{"formula": "Sr3CoNb2O9", "sg": "C2/m", "xc": "r2SCAN+U", "calculated minimum direct band gap [eV]": 2.51}
{"formula": "SrZnBr4", "sg": "I41/a", "xc": "DFT-HSE06", "calculated minimum direct band gap [eV]": 4.70, "calculated band gap with SOC [eV]": 4.57, "calculated spin-orbit-corrected direct band-gap energy [eV]": 4.57}
{"formula": "La₂Np₂O₇", "sg": "#227", "xc": "DFT-HSE06", "calculated minimum direct band gap [eV]": 2.43}
{"formula": "C₆H₁₂N₂O₃", "sg": "#2", "xc": "DFT-HSE06", "calculated minimum direct band gap [eV]": 6.19, "calculated band gap with SOC [eV]": 6.12}
{"formula": "ferroelectric RbH₂AsO₄", "xc": "DFT-HSE06", "calculated minimum direct band gap [eV]": 6.05, "calculated band gap with SOC [eV]": 6.06}
{"formula": "AgClF", "sg": "#15", "xc": "DFT-HSE06", "calculated minimum direct band gap [eV]": 1.67}
{"formula": "CaGeO₂(OH)₂", "sg": "#9", "xc": "DFT-HSE06", "calculated minimum direct band gap [eV]": 5.86, "calculated band gap with SOC [eV]": 5.82}
{"formula": "RaGaSnH", "sg": "#156", "xc": "DFT-HSE06", "calculated minimum direct band gap [eV]": 0.69, "calculated band gap with SOC [eV]": 0.54, "calculated spin-orbit-corrected direct band-gap energy [eV]": 0.54}